TaIr$_3$Al$_2$ in P6$_3$/mmc by r2SCAN+rVV10+SOC => electronic DOS in a window of about ±0.4 eV centered on the Fermi energy 0.403 states/eV per atom
Ni5AgIn9 in P31m, +1% biaxial strain in the (0001) plane by HSE06 => electronic DOS in a window of about ±0.4 eV centered on the Fermi energy 0.245 states/eV per atom, average in-plane stress (tensile positive) 1.887 GPa
MgCoNi3O8 in R-3m, -3% biaxial strain in the (11-20) plane by PBEsol => electronic DOS in a window of about ±0.4 eV centered on the Fermi energy 0.628 states/eV per atom, ΔE vs. the undeformed cell 13.03 meV atom⁻¹, average in-plane stress (tensile positive) -7.275 GPa
Ti5Mo3 in P4/mmm by HSE06 => electronic DOS in a window of about ±0.4 eV centered on the Fermi energy 0.969 states/eV per atom